Simulation summary

CaGeTe2 (R-3m) by DFT-PBEsol → single-crystal elastic constant C13 35.26 GPa, single-crystal elastic constant C33 77.71 GPa, single-crystal elastic constant C44 43.43 GPa, Hill-averaged Poisson ratio 0.239, longitudinal sound speed in the polycrystalline material 4.041 km/s, transverse wave speed cT in a polycrystalline solid 2.365 km/s
MnCo5P (P4/mmm) by DFT-PBEsol → single-crystal elastic constant C13 181.1 GPa, single-crystal elastic constant C33 396.9 GPa, single-crystal elastic constant C44 165.8 GPa, largest local spin magnetic moment μ_spin 1.366 Bohr magnetons, Hill-averaged Poisson ratio 0.260, longitudinal sound speed in the polycrystalline material 7.259 km/s
AlInMg3S6 (R3m) by rVV10 → single-crystal elastic constant C13 40.43 GPa, single-crystal elastic constant C33 99.71 GPa, single-crystal elastic constant C44 12.81 GPa, Hill-averaged Poisson ratio 0.373
Mg3Ru2Ag (P4/mmm) by DFT-PBEsol → single-crystal elastic constant C13 75.13 GPa, single-crystal elastic constant C33 150.4 GPa, single-crystal elastic constant C44 59.78 GPa, largest local spin magnetic moment μ_spin 0.645 Bohr magnetons, direction-averaged Drude plasma frequency 4.642 eV, Drude ħω_p (ab-plane component) 4.829 eV
MgMnPt2Sr (I-4m2) by DFT-HSE06 (remark: not the ground state) → single-crystal elastic constant C13 65.96 GPa, single-crystal elastic constant C33 130.9 GPa, single-crystal elastic constant C44 33.54 GPa, largest local spin magnetic moment μ_spin 4.465 Bohr magnetons, Hill-averaged Poisson ratio 0.323, longitudinal sound speed in the polycrystalline material 3.711 km/s
LiSiZr (P-6m2) by DFT-PBEsol → single-crystal elastic constant C13 73.68 GPa, single-crystal elastic constant C33 165.7 GPa, single-crystal elastic constant C44 89.66 GPa, direction-averaged Drude plasma frequency 3.008 eV, Drude ħω_p (ab-plane component) 2.471 eV, intraband plasma frequency ωp (E ∥ c) 3.864 eV
BLiSe2 (I-42d) by SOGGA11 → single-crystal elastic constant C13 54.75 GPa, single-crystal elastic constant C33 64.07 GPa, single-crystal elastic constant C44 42.92 GPa, Hill-averaged Poisson ratio 0.322, longitudinal sound speed in the polycrystalline material 4.780 km/s, transverse wave speed cT in a polycrystalline solid 2.450 km/s
Al2InN7Sc4 (R3m) by DFT-PBEsol → single-crystal elastic constant C13 100.7 GPa, single-crystal elastic constant C33 448.0 GPa, single-crystal elastic constant C44 121.3 GPa, Hill-averaged Poisson ratio 0.241, longitudinal sound speed in the polycrystalline material 8.929 km/s, transverse wave speed cT in a polycrystalline solid 5.217 km/s
Ni2Si2Ti (P4/mbm) by DFT-PBEsol → single-crystal elastic constant C13 102.9 GPa, single-crystal elastic constant C33 327.9 GPa, single-crystal elastic constant C44 46.06 GPa, largest local spin magnetic moment μ_spin 0.083 Bohr magnetons, Hill-averaged Poisson ratio 0.328, longitudinal sound speed in the polycrystalline material 6.800 km/s
ScAuO2 (R-3m) by vdW-DF2 → single-crystal elastic constant C13 84.94 GPa, single-crystal elastic constant C33 303.7 GPa, single-crystal elastic constant C44 20.84 GPa, Hill-averaged Poisson ratio 0.342, longitudinal sound speed in the polycrystalline material 4.921 km/s, transverse wave speed cT in a polycrystalline solid 2.410 km/s
Co2CrS4 (P-42m) by rVV10 → single-crystal elastic constant C13 20.15 GPa, single-crystal elastic constant C33 31.31 GPa, single-crystal elastic constant C44 5.32 GPa, highest Γ-point phonon frequency of the simulation cell 465.6 1/cm, largest local spin magnetic moment μ_spin 0.750 Bohr magnetons, Hill-averaged Poisson ratio 0.315
Ag2Co3Cu3 (P3m1) by DFT-PBEsol → single-crystal elastic constant C13 97.69 GPa, single-crystal elastic constant C33 271.9 GPa, single-crystal elastic constant C44 40.90 GPa, largest local spin magnetic moment μ_spin 1.698 Bohr magnetons, Hill-averaged Poisson ratio 0.342, longitudinal sound speed in the polycrystalline material 5.027 km/s
YAgSe2 (P-3m1) by DFT-PBEsol → single-crystal elastic constant C13 46.08 GPa, single-crystal elastic constant C33 118.1 GPa, single-crystal elastic constant C44 14.59 GPa, Hill-averaged Poisson ratio 0.353, longitudinal sound speed in the polycrystalline material 3.893 km/s, transverse wave speed cT in a polycrystalline solid 1.857 km/s
CaCu2Sn (P4/mmm) by DFT-HSE06 → single-crystal elastic constant C13 38.28 GPa, single-crystal elastic constant C33 89.29 GPa, single-crystal elastic constant C44 24.99 GPa, Hill-averaged Poisson ratio 0.285, longitudinal sound speed in the polycrystalline material 3.998 km/s, transverse wave speed cT in a polycrystalline solid 2.192 km/s
GeN2Zn (I-42d) by DFT-PBEsol → single-crystal elastic constant C13 147.0 GPa, single-crystal elastic constant C33 257.3 GPa, single-crystal elastic constant C44 141.4 GPa, Hill-averaged Poisson ratio 0.273, longitudinal sound speed in the polycrystalline material 7.159 km/s, transverse wave speed cT in a polycrystalline solid 4.000 km/s
MgSnTi2 (P4/mmm) by DFT-r2SCAN → single-crystal elastic constant C13 74.18 GPa, single-crystal elastic constant C33 145.8 GPa, single-crystal elastic constant C44 88.51 GPa, Hill-averaged Poisson ratio 0.250, longitudinal sound speed in the polycrystalline material 5.734 km/s, transverse wave speed cT in a polycrystalline solid 3.310 km/s